According to r2SCAN+rVV10, AlMgCuAgSe4 (I-4) has a ρ of 4.73 g cm⁻³, an energy above the convex hull of competing phases of 64 meV atom⁻¹, an atomization energy per atom of 3.67 eV/atom and an electronic DOS g(EF) of 0.60 per eV per atom. At the DFT-r2SCAN level, Zn2CdRb2Se4 (Ibam) shows a net spin moment of 0.0 μB/atom. At the r2SCAN+D4 level, the Bi2YSe4 (0001) surface (R-3m) shows a vacuum work function of 4.1 eV. At the DFT-r2SCAN level, NaAlSi6OC4N14 (P21) shows an average volume per atom of 13 Å³/atom. According to revTPSS, V3Mo2Tc3 (Pmmm) has a net spin moment of 0.0 μB/atom. At the Boltzmann equation in r2SCAN+rVV10 level, Cd7MgTe16 (P-1) shows an off-diagonal share of the lattice thermal conductivity at room temperature from r2SCAN Boltzmann transport of 27.69 %, a r2SCAN Boltzmann-transport lattice thermal conductivity anisotropy (highest/lowest direction) at room temperature of 1.04, a smallest principal value of the lattice thermal conductivity tensor at room temperature from the Boltzmann transport equation with r²SCAN of 0.74 W/(m K), a r2SCAN BTE mode-averaged phonon linewidth normalized by frequency at room temperature of 5.88 % and an average lattice thermal conductivity at room temperature from the Boltzmann transport equation with r2SCAN of 0.75 W/(m K). At the DFT-r2SCAN level, Heusler MnFe2Si shows a formation enthalpy of -0.2 eV/atom. According to r2SCAN+rVV10, Na4Zn2SnGeS8 (P1) has a maximum acousto-optic figure of merit M2 for longitudinal waves of 33.33 10⁻¹⁵ s³/kg and a maximum Brillouin figure of merit n⁷p²/(ρv) of 669.5 10⁻⁹ m² s/kg.